DFT results

compound & symmetry & case & theory & remark & result & lab value \\
\hline
triclinic ordered Mg$_{0.75}$Zn$_{0.25}$SiN$_{2}$ & P1 & - & PBE+D3(BJ) & doubtful: it includes the strain energy of another functional's geometry & energy of formation -1.14 eV/atom & - \\
monoclinic NaOH (0 1 0) surface & - & 10.1 Å film & r2SCAN+D4 & - & ionization energy 4.38 eV & - \\
Ga3AlN4 & C2/m & - & PBE & - & shortest distance between two atoms 2.073 Å & - \\
monoclinic ordered Sc$_{0.8}$Ga$_{0.2}$N & C2/m & - & PBE & - & hole mass (harmonic mean over directions) 0.444 m_e & - \\
hexagonal Au-Ag compound AuAg$_{3}$ (0001) surface & P6$_{3}$/mmc & 7.1 Å film & PBEsol & - & surface energy 1.01 J/m2 & - \\
cubic Ba-Hg compound BaHg (1 1 0) surface & Pm$\bar{3}$m & 14.4 Å film & PBE & - & calculated band gap 0.00 eV & bulk BaHg (CsCl type, Pm-3m): band gap 0 eV (a metal, no gap) \\
monoclinic ordered Co$_{2}$Hf$_{0.5}$Zr$_{0.5}$Si$_{2}$ (0 1 0) surface & C2/m & 5.5 Å film & PET-OMat-S (machine-learned potential) & - & surface energy 2.43 J/m2 & - \\
rhombohedral PbSnSSe & R3m & - & LDA & doubtful: the k-points may have missed a band edge, or a crossing of bands & calculated gap between filled and empty levels 0.086 eV & - \\